Calculations on Ru(CH2CHCHCH2)(PhEt) adsorbed on Ru(0001) precovered with 7.5 O per nm² (1.59 nm² cell, PhEt: ethylbenzene) with rev-vdW-DF2 (remark: this method missed its lab check on clean surfaces; an adsorbate's ring lies on the surface, and has nearly left its metal; an adsorbed state may be short-lived; a bond is so stretched that an adsorbate may be little more than its pieces) yield a coverage-induced change in adsorption energy from the clean surface (positive if weaker) of 1.10 eV.

With r2SCAN+rVV10//rev-vdW-DF2, we obtain for the CH₃O adsorbate on Ir(111) precovered with ethylcyclopentadienyl at an areal density of 1.9 nm⁻² (slab cell with a surface area of 1.61 nm²) (remark: the same calculation in rev-vdW-DF2 missed its lab check on clean surfaces; the clean surface's cell may differ in width) a coverage-induced change in adsorption energy from the clean surface (positive if weaker) of 0.01 eV.

With optB88-vdW//rev-vdW-DF2, we obtain for SiH4 adsorbed on Si-terminated tetragonal MoSi2(112) precovered with 3.6 (Cp) per nm² (1.65 nm² cell) (remark: the same calculation in rev-vdW-DF2 missed its lab check on clean surfaces; the search may have missed a lower arrangement of the layer; the clean surface's cell may differ in width) a coverage-induced change in adsorption energy from the clean surface (positive if weaker) of -0.02 eV.

Calculations on CH₂* on (CH₃)₃CN-precovered Mo(110), 2.9 (CH₃)₃CN nm⁻² (slab cell with a surface area of 1.75 nm²) with RPBE//rev-vdW-DF2 (remark: the same calculation in rev-vdW-DF2 missed its lab check on clean surfaces; the clean surface's cell may differ in width) yield a coverage-induced change in adsorption energy from the clean surface (positive if weaker) of 0.33 eV.

With rev-vdW-DF2, we obtain for chd adsorbed on Rh(111) precovered with 1.3 hfac per nm² (1.57 nm² cell, chd: 1,3-cyclohexadiene, hfac: hexafluoroacetylacetonate) (remark: this method missed its lab check on clean surfaces; the clean surface's cell may differ in width) a coverage-induced change in adsorption energy from the clean surface (positive if weaker) of -0.23 eV.

With r2SCAN+rVV10//rev-vdW-DF2, we obtain for AlH3(N(CH3)3) adsorbed on Al/Ni-terminated NiAl(110) precovered with 1.2 iPr-dad per nm² (1.64 nm² cell, iPr-dad: 1,4-diisopropyl-1,4-diazabutadiene) (remark: the same calculation in rev-vdW-DF2 missed its lab check on clean surfaces; the clean surface's cell may differ in width) a coverage-induced change in adsorption energy from the clean surface (positive if weaker) of 0.09 eV.

With optB88-vdW//rev-vdW-DF2, we obtain for SiHCl3 adsorbed on Ni/Si-terminated NiSi(111) precovered with 0.6 iPr-dad per nm² (1.54 nm² cell, iPr-dad: 1,4-diisopropyl-1,4-diazabutadiene) (remark: the same calculation in rev-vdW-DF2 missed its lab check on clean surfaces; the clean surface's cell may differ in width) a coverage-induced change in adsorption energy from the clean surface (positive if weaker) of -0.15 eV.

With r2SCAN+rVV10//rev-vdW-DF2, we obtain for SiHCl₃ on Si-terminated Mo₃Si(110) with 5.9 I atoms per nm² preadsorbed (slab cell with a surface area of 1.35 nm²) (remark: the same calculation in rev-vdW-DF2 missed its lab check on clean surfaces; it binds differently on the clean surface) a coverage-induced change in adsorption energy from the clean surface (positive if weaker) of 0.18 eV.